Calculated properties

r²SCAN+rVV10 with independent particles and HSE06's gap predicts that Nb₂NaO₄Br₃ (space group Cmm2, #35) (gap: HSE06, wavelength: 589, thickness: 500) has an ion-clamped dielectric constant within the independent-particle approximation (IPA) of 4.29.

r²SCAN with independent particles and HSE06's gap predicts that SnTi₂BaO₆ (space group R3m, #160) has an ion-clamped dielectric constant within the independent-particle approximation (IPA) of 5.66, an Abbe number (ν_d) of 13.0, a variation of the optical absorption onset with polarisation of 0.08 eV, a photovoltaic efficiency limit for an absorber thickness of 500 nm of 5.4 % and an absorption coefficient at 589 nm of 0.00 per μm.